| compound | symmetry | system | functional | remark | effective mass of electrons [m₀] |
|---|---|---|---|---|---|
| CdZn₄S₃Se₂ | R3m | - | PBEsol | - | 0.12 |
| Ba₂ScNbO₆ | C2/m | on the lattice of Ba2NdNbO6 | PBEsol | doubtful | 0.68 |